LaNiPN (space group P4/nmm) | r²SCAN | formation energy: -1.3 eV/atom
Ag<sub>3</sub>MoI<sub>2</sub>Cl<sub>6</sub> (space group No. 12) | r2SCAN+U+rVV10 | formation energy: -0.7 eV/atom
In<sub>3</sub>Al (space group No. 123) | r²SCAN | formation energy: 0.1 eV/atom
Ti<sub>2</sub>MoZn (space group No. 123) | r²SCAN | formation energy: -0.2 eV/atom
NaLi<sub>4</sub>Pa<sub>3</sub>Se<sub>8</sub> (space group No. 166) | r²SCAN | formation energy: -1.5 eV/atom
Y<sub>2</sub>Pt<sub>4</sub>Zn<sub>3</sub>Al (space group No. 115) | r²SCAN | formation energy: -0.9 eV/atom
MgCo<sub>5</sub>Zn<sub>7</sub> (space group No. 44) | r²SCAN | formation energy: 0.0 eV/atom
Tl<sub>2</sub>Co<sub>3</sub>AcF<sub>12</sub> (space group No. 148) | r2SCAN+U | formation energy: -2.7 eV/atom
Ni<sub>6</sub>SnAs (space group No. 123) | r²SCAN | formation energy: -0.1 eV/atom
Ti4AlPN2 (space group P-6m2) | r²SCAN | formation energy: -1.4 eV/atom
Pa<sub>2</sub>NpO<sub>7</sub> (space group No. 166) | r²SCAN | formation energy: -3.8 eV/atom
Hf<sub>6</sub>NiBi<sub>2</sub> (space group No. 189) | r²SCAN | formation energy: -0.3 eV/atom